Simulation summary

At the LAK on r2SCAN geometries level, an O atom (bonded to 1 Ga and 2 Zn at 1.81 to 2.01 Å) in amorphous Ga-Zn oxide (Ga:Zn = 2:1) (defect-free, quenched sample 2) (remark: such values missed their lab check; a learned potential made the glass) shows a C_Q(¹⁷O) of 3.10 MHz.
At the vdW-DF2 level, GeH4(ads) on clean Cu(111) (coverage 1.14 × 10¹⁴ cm⁻², molecular state) (remark: the same calculation in r2SCAN+rVV10 missed its lab check; at best metastable, as a reacted form is lower in r2SCAN+rVV10) shows an energy of adsorption, negative when adsorption is favorable of -0.20 eV.
At the HSE06 (partly with r2SCAN force constants) + T-matrix level, a substitutional calcium atom (CaC) in cubic diamond (carbon) (in the q = -2 charge state) (remark: not checked against measurements; from a small supercell, whose images affect the defect strongly) shows a resonance frequency for phonon scattering of 3.9 THz.
According to DFT-PBEsol, the band of the antisymmetric Hf-O stretch of O bonded to three Hf (mixed with the bend of OH bonded to three Hf; skeletal bend at Hf bonded to six O; the highest in wavenumber of 3 such; one mode per cell) at the reacting site after the step O-H* + HfCl4 → O-HfCl3* + HCl on hydroxylated (001)-oriented monoclinic HfO2 surface with 7.6 × 10¹⁴ bridging OH/cm² (cell covering 1.1 square nanometres) (remark: such values missed their lab check in r2SCAN+rVV10; the product may have lower forms) has a harmonic frequency ω of 613 cm-1.
According to transition-state theory on HSE06-D3(BJ)//r2SCAN+rVV10, MoO2Cl2 adsorbed on a full inhibitor layer of ethanol (bound by EtOH + OH* → C2H5O* + H2O; 3.4 per nm²) on a-SiO2 with a surface OH coverage of 4.1 per nm² (cell footprint 1.45 nm²) (remark: not checked against measurements; one patch of a glass that a learned potential made; the slab has a lower form; with estimated vibrations) has a common logarithm of k_des in s⁻¹ for the molecularly adsorbed species leaving intact at 250 °C of 11.1, a common logarithm of k_des in s⁻¹ for the molecularly adsorbed species leaving intact at 400 °C of 12.3 and a common logarithm of k_des in s⁻¹ for the molecularly adsorbed species leaving intact at 550 °C of 13.0.
According to harmonic transition-state theory on rev-vdW-DF2, the elementary step CCHCHCHC* → CHCHCHC* + C* on C54-TiSi2(131) with Si/Ti termination (indexed with a < b < c) (remark: this method missed its lab check on barriers; the surface itself rearranges) has a log10 k_b (s⁻¹ per site, unit coverages) at 300 °C of 0.4.
At the ωB97M-V//ωB97X-D3(BJ) level, the reaction MoCl2(OH)(g) → MoCl2(g) + OH(g) (remark: not checked against measurements) shows a bond dissociation energy at 0 K of 4.25 eV.
At the r2SCAN+rVV10 on rescaled PBEsol geometries level, the S adatom on the (111) surface of nickel (Ni) (space group Fm-3m) (unreconstructed, with the A step (close-packed, with a square microfacet), on the vicinal (557) surface with terraces 12.0 Å wide, one S per 7.3 Å of step, with S at the step, bonded to 2 Ni of the step's foot, 2 Ni of the step's edge and 1 Ni of the terrace) shows a S magnetic moment of 0.1 μ_B.
At the dielectric-dependent r2SCAN hybrid on r2SCAN geometries level, the vacancy-type Frank partial dislocation in aluminum phosphide (AlP) (space group F-43m) (1/3⟨111⟩ partial dislocation, line along ⟨110⟩, fault in the (111) plane, core configuration of lowest energy found, periodic dipoles with 19 Å between cores) (remark: not checked against measurements) shows a total energy per unit length of dislocation line, E_core + E_el + E_SF, Al/P core average of 1.234 eV/Å.
At the r2SCAN on r2SCAN+rVV10 geometries level, an F atom (bonded to C; F-C 1.39 Å) of intact adsorbed hexafluorobutadiene on bare a-InGaZnO4 surface (surface coverage 0.86 nm⁻²) (remark: one small patch, and a learned potential made the glass; a bond of the surface opens) shows a ground-state QTAIM charge of F of -0.65 e, a QTAIM charge of F in the presence of the core hole, including the hole's charge of 0.06 e and an increase in the adsorbate's Bader electron population with the core hole (an overestimate of the charge transfer) of 0.38.
At the DFT-HSE06 level, an osmium-on-zirconium substitution (OsZr) in monoclinic zirconia (μ_tot(q = +1) = 3 μB, μ_tot(q = 0) = 2 μB) (remark: such barriers missed their lab check, and real ones can be far lower) shows a Marcus electron-capture barrier, q = +1 of 0.83 eV.
According to r2SCAN-D4/SMD//B3LYP-D4, the cleavage of the Si–O bond by aqueous H2F3⁻ in the Si(OSiH3)2(OH)-OSiH3 cluster model of SiO2 (extra explicit waters: 3, etchant: 1 M, mechanism: associative) (remark: this method missed its lab check; the change with temperature is unreliable) has a base-10 logarithm of the per-bond Eyring rate in s⁻¹ at 80 °C and an etchant concentration of 1 mol L⁻¹ of 5.2.
According to DFT (LDA), rutile TiO2 with 2 Ti replaced by Ga and 1 oxygen vacancy in a supercell of 8 formula units ((110) film with in-plane lattice fixed to MoO2, most favorable arrangement found, P1 symmetry, a ≤ b in the ideal rutile frame) (remark: not checked against measurements; for one orientation of the dopants) has a unit-cell dimension a of 4.720 Å, a cell length b of 4.733 Å, a unit cell parameter c of 2.758 Å, a volume per f.u. of 30.81 Å^3 and a maximum deviation of the cell angles from 90° of 0.5 deg.
According to a collision-limit estimate on ωB97M(2)//PBE0-D3(BJ), the gas-phase reaction GaF3(PH3) → GaF3 + PH3 (remark: not checked against measurements) has a log10 k_∞ (s⁻¹), upper bound, 200 °C of 7.6, a log10 k_∞ (s⁻¹), upper bound, 300 °C of 9.2 and a log10 k_∞ (s⁻¹), upper bound, 400 °C of 10.4.
According to DFT-r2SCAN, a Ga atom (with a share of the trapped electrons; neighbours O at 1.84, 1.86 and 1.89 Å; nearest metal Ga at 2.74 Å; 1.43 Å from the defect) at an O vacancy (charge 0; the missing O was bonded to 2 Ga and 2 Zn; nearest metals Ga at 1.4 Å, Ga at 1.6 Å, Zn at 2.1 Å, Zn at 2.5 Å and Zn at 3.3 Å) in a-In–Ga–Zn–O with cation ratio In:Ga:Zn = 1:3:6 (remark: not checked against measurements; a learned potential made the glass; with the core hole its sign may differ) has a Ga 1s binding energy shift in the initial-state approximation, relative to the Ga mean in the pristine film of -0.12 eV and an initial-state ΔBE(Ga 1s) vs. the same atom without the defect of 0.16 eV.
At the rev-vdW-DF2 level, HCO on the (111) surface of rhodium (remark: some starts fell apart, so it may be short-lived) shows a shortest C–Rh bond length between adsorbate and surface of 2.08 Å, a shortest O–Rh bond length between adsorbate and surface of 2.07 Å, a C–H bond length in the adsorbate of 1.11 Å and a C–O bond length in the adsorbate of 1.29 Å.
According to r2SCAN + Boltzmann transport with a constant mean free path, CsCl-type ScRu (relaxed using the r2SCAN functional) (remark: this method missed its lab check) has an apparent carrier density 1/(e·abs(⟨R_H⟩)) at 295 K of 6.90 ×10²² cm⁻³ and a Hall mobility μ_H at 295 K per nanometer of mean free path of 1.39 cm2/V·s.
At the DD-RSH-CAM level, a rhodium-on-carbon substitution (RhC) in 4H-silicon carbide (space group P63mc) (site 2a, first coordination shell 4 × Si, average site–Si distance 1.89 Å) (remark: a charge may not be stable) shows a ZPL (h⁺ capture at q = 0) of 2.62 eV, a relaxation energy for hole capture in charge state 0 of 0.87 eV, a ⟨ħω⟩ (h⁺ capture, initial q = 0) of 51 meV, a classical barrier ΔE_b for non-radiative hole capture in the 0 charge state of 0.87 eV, a PL peak position for radiative hole capture by the 0 charge state of 1.74 eV and a PL band width W(300 K) for hole capture by the 0 state of 0.57 eV.
According to DFT-r2SCAN, V_O defect in the interface region of SiO2 on Si(001) (2-coordinated site (all Si) in amorphous SiO2, 0.6 Å away from interface 2) (remark: one site in one model; the same calculation in HSE06 missed its lab check) has an effective electron correlation energy, U_eff, of the defect in charge state +1 of -1.28 eV.
According to PBE0-D3(BJ)//ωB97X-D3(BJ), dissociative electron attachment to gas-phase Ir(O)H yielding O⁻ and IrH (remark: not checked against measurements) has a thermochemical threshold at 0 K of 3.24 eV.
At the r2SCAN ΔSCF level, the silicon–fluorine complex (Si_{Ge}–F_{i}) in alpha-germanium (at the measured lattice, charge -1, atom: F with 1 Si at 1.79 Å, part of the defect) (remark: such values missed their lab check, which had only other elements; one k-point can split like atoms by about 0.3 eV) shows a F 1s binding energy minus that of interstitial fluorine in charge state -1 of 1.80 eV, an initial-state contribution to the F 1s core-level shift relative to interstitial F in charge state -1 of 1.43 eV and a final-state contribution to the F 1s core-level shift relative to interstitial F in charge state -1 of 0.37 eV.
At the DFT (LDA) level, Pca2₁ ZrO2:N (3.12% anion-site substitution, 1.56% of O sites vacant for charge compensation) (single-domain (001)-oriented film, +2% biaxial strain, Zr32O61N2 supercell, axis 1 along the long axis, axis 3 along the polarization referenced to fluorite) (remark: not checked against measurements) shows a C44 of 79 GPa, a C55 of 76 GPa and a C66 of 102 GPa.
According to r2SCAN molecular dynamics, a recoiling Al atom in Al2O3 (corundum structure, bonded to 6 O, 190-atom cell at 0 K, kicked along [1 -0.1 -0.9 0.02], 42° from pointing at a bonded neighbour, on a line that passes 0.5 Å from the Al atom 2.8 Å ahead) has a peak displacement of the struck atom (11.9 eV recoil) of 1.01 Å, a peak displacement of the struck atom (17.2 eV recoil) of 1.30 Å, a peak displacement of the struck atom (20.6 eV recoil) of 1.39 Å, a peak displacement of the struck atom (24.8 eV recoil) of 1.51 Å, a peak displacement of the struck atom (29.7 eV recoil) of 1.64 Å and a peak displacement of the struck atom (35.7 eV recoil) of 1.77 Å.
At the PBE0-D3(BJ)//ωB97X-D3(BJ) level, the gas-phase dissociative electron attachment e⁻ + AlCl(OtBu) → AlCl⁻ + OtBu (remark: not checked against measurements) shows a thermochemical threshold at 0 K of 2.61 eV.